First-principles data

Compound  Space group  System  experimental value  Theory  Remark  Result
Co  -  (0001) film, about 14 Å thick  -  LDA (VWN)  -  electronic DOS in a window of about ±0.2 eV centered on the Fermi energy 0.933 states/eV per atom; spin polarization near EF -64.61 %; largest local magnetic moment (spin contribution) 1.736 Bohr magnetons
calcite-type indium orthoborate  R-3c  Cl-for-O substitution (ClO), sublattice concentration 1/24  undoped InBO3 (calcite type, R-3c): band gap 5.3 eV (powder)  DFT (LDA)  -  computed largest energy gap near the Fermi level 2.357 eV; computed HOMO-LUMO gap 0.000 eV
Al3NPSb  Cm  (010)-oriented surface, 7.3 Å thick  -  DFT-r2SCAN  -  valence band maximum below the vacuum level 5.20 eV
Sr2In2GaPb  P3m1  -  -  DFT-PBE  -  lattice constant a 4.831 Å; cell parameter along the c axis 9.380 Å
HfNbC2  Pmmn  neutral Nb vacancy (VNb), periodic cell with 32 atoms  -  DFT-PBE  -  avg. 1NN radial relaxation around the defect (+ outward, − inward) 0.079 Å; largest atomic shift in the host crystal 0.108 Å
CaMg2  -  slab cut parallel to the (10-10) plane, thickness ≈ 11 Å  -  DFT-PBE  doubtful  electronic DOS in a window of about ±0.2 eV centered on the Fermi energy 0.842 states/eV per atom
D019 Mg0.25Cd0.75  P63/mmc  (0001)-oriented surface, 10.0 Å thick  -  DFT-PBEsol  -  specific surface energy 0.55 J m⁻²
HfSSe  P3m1  neutral interstitial Se (Se_i), referenced to the elemental phases, 27 atoms per supercell, biaxial ε∥ = +1.5% in (0001)  -  DFT-r2SCAN  doubtful: it includes the strain energy of another functional's geometry  ΔEf 2.68 eV